Calculated properties

With PBEsol, we obtain for Nb2Mo3Si10 (Fmmm) a formation energy of -0.6 eV/atom.
With r2SCAN, we obtain for AgAuTa2S6 (C2/m) a formation energy of -0.8 eV/atom.
Calculations on Ti3Nb3Ta2C6 (titanium niobium tantalum carbide) (Pm, #6) with r2SCAN yield a formation energy of -0.8 eV/atom.
Calculations on Mg2Ag3In intermetallic (P-3m1, #164) with SCAN+rVV10 (remark: doubtful: it includes the strain energy of another functional's geometry) yield a formation energy of -0.2 eV/atom.
With HSE06, we obtain for As2 Ga5 P1 Sb2 (Cm, #8) a formation energy of -0.4 eV/atom.
With PBEsol, we obtain for Cu2NiAlTe4 (I-42m) a formation energy of -0.1 eV/atom.
Calculations on TaWN2 (tantalum tungsten nitride) (Cmc21, #36) with r2SCAN yield a formation energy of -0.8 eV/atom.
With r2SCAN, we obtain for BaEuTi2O5 (barium europium titanium oxide) (I4mm, #107) a formation energy of -3.2 eV/atom.
Calculations on Mg4IrRhGe2 (P-6m2) with r²SCAN+SOC (remark: doubtful: it includes the strain energy of another functional's geometry) yield a formation energy of -0.5 eV/atom.
Calculations on Mo3Co intermetallic (Pm-3n, #223) with PBEsol yield a formation energy of 0.1 eV/atom.
With r2SCAN, we obtain for Zn2WCu12 intermetallic (C2/m, #12) a formation energy of 0.2 eV/atom.
With PBEsol, we obtain for KAg3F6 (potassium silver fluoride) (Cmmm, #65) a formation energy of -1.4 eV/atom.
Calculations on MgAg2I4 (magnesium silver iodide) (I-42m, #121) with PBEsol yield a formation energy of -0.7 eV/atom.
Calculations on As4 In7 Sb3 (R3, #146) with r2SCAN yield a formation energy of -0.3 eV/atom.
Calculations on Co4Pd intermetallic (R-3m, #166) with HSE06 (remark: doubtful: it includes the strain energy of another functional's geometry) yield a formation energy of -0.1 eV/atom.
Calculations on magnesium orthogermanate (Cmc21, #36) with PBEsol yield a formation energy of -2.4 eV/atom.